Calculated properties

a mean-field microkinetic model on optB88-vdW//rev-vdW-DF2 (worse than guessing on published processes) gives thermal ALD of MoSi2 on Si-terminated hexagonal MoSi2(10-11) from Mo((CH3)3CN)2(N(CH3)2)2, then Si3H8 (doses: 10 Pa for 2 s then 100 Pa for 10 s, with 5 s purges) (remark: this model missed its lab check; growth from the precursor alone may be false; the model has no sink for the precursor's carbon, so any that stays limits growth; saturation is unsure, as dense layers rebuild the surface; no growth of MoSi2, with solid Si3N4 favoured; that may be false, as this functional puts deposition too far uphill; not yet steady) a net growth per cycle of molybdenum at a deposition temperature of 100 °C of 0.00 atoms/nm², a net growth per cycle of silicon at a deposition temperature of 100 °C of 0.00 atoms/nm², a net growth per cycle of molybdenum at a deposition temperature of 300 °C of 0.0061 atoms/nm² and a net growth per cycle of silicon at a deposition temperature of 300 °C of 0.012 atoms/nm². a mean-field microkinetic model on r²SCAN+rVV10//rev-vdW-DF2 (worse than guessing on published processes) predicts that the CpMo(CO)2(allyl)/NH3 thermal ALD process for Mo on Mo(111) (doses: 10 Pa for 2 s then 100 Pa for 10 s, with 5 s purges) (remark: this model missed its lab check; the precursor already loosens a ligand as it lands; the model has no sink for the precursor's carbon, so any that stays limits growth; saturation is unsure, as dense layers rebuild the surface; no growth of Mo, with solid C favoured; that may be false, as this functional puts deposition too far uphill) has a net growth per cycle of molybdenum at a deposition temperature of 100 °C of 0.00 atoms/nm² and a net growth per cycle of molybdenum at a deposition temperature of 200 °C of 0.00 atoms/nm². a mean-field microkinetic model on rev-vdW-DF2 (worse than guessing on published processes) gives thermal atomic layer deposition of Mo5Si3 from MoF5 followed by SiH2I2 on the Si-terminated Mo5Si3(110) surface (doses: 10 Pa for 2 s then 100 Pa for 10 s, with 5 s purges) (remark: this model missed its lab check; growth from the precursor alone may be false; some by-products' volatility is assumed; saturation is unsure, as dense layers rebuild the surface; no growth of Mo5Si3; that may be false, as this functional puts deposition too far uphill; the outcome rests on a by-product's vapour pressure, which is very unsure) a net growth per cycle of molybdenum at a deposition temperature of 100 °C of 0.00 atoms/nm² and a net growth per cycle of silicon at a deposition temperature of 100 °C of 0.00 atoms/nm². a mean-field microkinetic model on optB88-vdW//rev-vdW-DF2 (worse than guessing on published processes) gives a three-step thermal ALD process for Mo2N with a MoF5 dose, a H2 dose and a NH3 dose, in that order, on Mo/N-terminated β-Mo2N(001) (doses: 10 Pa for 2 s then 100 Pa for 10 s then 100 Pa for 10 s, with 5 s purges) (remark: this model missed its lab check; the model lacks some of a nitride's states, so a lack of growth may be false; growth from the precursor alone may be false; saturation is unsure, as dense layers rebuild the surface; self-limited growth, off the film's composition) a net growth per cycle of molybdenum at a deposition temperature of 400 °C of 1.0 atoms/nm² and a net growth per cycle of nitrogen at a deposition temperature of 400 °C of 1.0 atoms/nm².